Simulation summary

Q: What does r2SCAN+rVV10 give for BaLa2S4 [Pnma, No. 62] (at 600 kelvin)?
A: The median mean free path of heat-carrying phonons is 11 nm, the median heat-carrier speed is 2.2 km/s and the τ_median of heat-conducting phonons is 5.1 ps.

Task: estimate the r2SCAN+rVV10 result for BaMnSe2 [P21/c] (at 300 K).
Answer: median mean free path of heat-carrying phonons 25 nm, median heat-carrier speed 1.7 km/s and τ_median of heat-conducting phonons 13 ps

Task: estimate the r2SCAN result for pyrochlore calcium pyroantimonate (at 300 kelvin).
Answer: median mean free path of heat-carrying phonons 68 nm, median heat-carrier speed 3.9 km/s and τ_median of heat-conducting phonons 13 ps

Task: estimate the r2SCAN result for Mg4HgS5 [R3m, No. 160] (at 300 kelvin).
Answer: median mean free path of heat-carrying phonons 20 nm, median heat-carrier speed 2.6 km/s and τ_median of heat-conducting phonons 7.6 ps

Task: estimate the r2SCAN result for LaTeF [P6_3/mmc, No. 194] (at 300 kelvin).
Answer: median mean free path of heat-carrying phonons 20 nm, median heat-carrier speed 2.0 km/s and τ_median of heat-conducting phonons 11 ps

Task: estimate the r2SCAN result for ZnPdF6 [R-3, No. 148] (at 600 kelvin).
Answer: median mean free path of heat-carrying phonons 10 nm, median heat-carrier speed 2.9 km/s and τ_median of heat-conducting phonons 3.5 ps

Task: estimate the r2SCAN result for La2OS2 [Cmc2_1, No. 36] (at 300 kelvin).
Answer: median mean free path of heat-carrying phonons 23 nm, median heat-carrier speed 2.4 km/s and τ_median of heat-conducting phonons 8.3 ps

Q: What does r2SCAN+rVV10 give for CeSe2Br2 [C2/m, No. 12] (at 300 kelvin)?
A: The median mean free path of heat-carrying phonons is 15 nm, the median heat-carrier speed is 1.3 km/s and the τ_median of heat-conducting phonons is 11 ps.

Q: What does r2SCAN give for Sr2CrPaS6 [P2_1/c, No. 14] (at 300 kelvin)?
A: The median mean free path of heat-carrying phonons is 49 nm, the median heat-carrier speed is 2.4 km/s and the τ_median of heat-conducting phonons is 17 ps.

Task: estimate the r2SCAN result for CdGeAsP [I2_12_12_1, No. 24] (at 600 kelvin).
Answer: median mean free path of heat-carrying phonons 100 nm, median heat-carrier speed 2.3 km/s and τ_median of heat-conducting phonons 40 ps

Task: estimate the r2SCAN+U result for Mn2TiO6 [P-31m, No. 162] (at 300 kelvin).
Answer: median mean free path of heat-carrying phonons 35 nm, median heat-carrier speed 4.5 km/s and τ_median of heat-conducting phonons 7.1 ps

Task: estimate the r2SCAN result for Ag2TiI6O18 [R-3, No. 148] (at 300 kelvin).
Answer: median mean free path of heat-carrying phonons 3.5 nm, median heat-carrier speed 1.8 km/s and τ_median of heat-conducting phonons 2.5 ps

Q: What does r2SCAN give for Cu2SiSe2S [Cmc2_1, No. 36] (at 300 kelvin)?
A: The median mean free path of heat-carrying phonons is 190 nm, the median heat-carrier speed is 2.4 km/s and the τ_median of heat-conducting phonons is 65 ps.

Q: What does r2SCAN give for Cs2LiAl3F12 [R-3m, No. 166] (at 300 kelvin)?
A: The median mean free path of heat-carrying phonons is 2.6 nm, the median heat-carrier speed is 2.4 km/s and the τ_median of heat-conducting phonons is 1.1 ps.

Q: What does r2SCAN give for 15R-zinc sulfide (at 600 kelvin)?
A: The median mean free path of heat-carrying phonons is 120 nm, the median heat-carrier speed is 2.7 km/s and the τ_median of heat-conducting phonons is 45 ps.

Q: What does r2SCAN give for Na3LiPb2O6 [C2/m, No. 12] (at 300 kelvin)?
A: The median mean free path of heat-carrying phonons is 21 nm, the median heat-carrier speed is 2.7 km/s and the τ_median of heat-conducting phonons is 6.7 ps.